formula, symmetry, case, experimental value, theory, remark, result
W2Se3Te, P3m1, "neutral selenium-on-tungsten antisite (next to 6 Se), 24-atom host supercell", -, PBE+D3(BJ), -, average outward movement of the atoms coordinating the defect site 0.087 Å; largest atomic shift in the host crystal 0.173 Å
Rh2P, Fm-3m, "(111) slab, 15.8 Å thick film", -, DFT (PBEsol), -, average nearest-neighbor distance 2.364 Å; extent of the slab's atomic coordinates along the surface normal 14.11 Å; shortest nearest-neighbor distance 2.351 Å
FeB-type TiSi, -, "(100) slab, 9.7 Å thick film", -, DFT (PBE), -, vacuum work function 2.95 eV
AgPt3Au2, C2, "lithium-for-platinum substitution (site 2 of 3), with 5.56% lithium", -, r2SCAN meta-GGA, -, N(E) within ~0.4 eV of EF 0.678 states/eV per atom
K2PbPCl, Cmmm, -, -, SevenNet-l3i5 (machine-learned potential), doubtful: it relaxed to a cell whose proportions differ from the given one's by over 8%, cell volume per atom 34.9 Å³ per atom
Cd2Zn3S3Te2, R3m, -, -, DFT (PBE), -, cell volume per atom 26.2 Å³ per atom
AuCu2, P-3m1, "(11-20) surface, 5.4 Å film", -, DFT (PBE), -, vacuum work function 4.74 eV
CoPd, R-3m, -, "CoPd (phase not stated): ordered moment = 2 μB (for Co, neutron diffraction)", DFT (PBE), -, N(E) within ~0.2 eV of EF 1.077 states/eV per atom; average Fermi velocity 3.595 10⁵ m/s; spin polarization P close to the Fermi level -74.89 %; maximum site-projected spin moment 1.891 μ_B
wurtzite ZnO, P63mc, "(10-10) slab, 8.5 Å thick film", "bulk ZnO (wurtzite, P63mc): band gap = 3.2 eV", HSE06@PBE, -, calculated smallest direct gap 2.642 eV
MgFeF4, Cmmm, "(100) slab, 10.0 Å thick film", -, r2SCAN meta-GGA, -, calculated electronic band gap 0.16 eV
WMoSi4, Imma, "(110) slab, 7.8 Å thick film", -, r²SCAN+SOC, -, vacuum work function 4.88 eV
In6Al, C2/m, "(100) slab, 5.8 Å thick film", -, DFT-LDA, -, vacuum work function 4.21 eV
MgZnO2, R3m, "(11-20) slab, 6.5 Å thick film", -, DFT (PBE), -, ionisation energy 5.59 eV
In2Bi, P-6m2, "(11-20) slab, 13.6 Å thick film", -, PET-MAD-S 1.6 (machine-learned potential), -, surface energy σ 0.23 J/m2
CsRbKScH6, F-43m, -, -, DFT (PBE), -, harmonic mean of the directional hole effective masses 1.318 m_0; maximum phonon frequency at Γ (simulation cell) 1357 cm⁻¹; shear modulus (VRH average) 11.94 GPa; Young's modulus (Voigt–Reuss–Hill average) 29.25 GPa
GeSi5, P-3m1, "bismuth-for-germanium substitution, sublattice concentration 1/8", -, DFT (PBEsol), -, unit cell dimension a 3.873 Å; c-axis lattice parameter 19.12 Å; mean distance between the dopant and its 4 nearest neighbours 2.620 Å; volume change per atom 1.315 %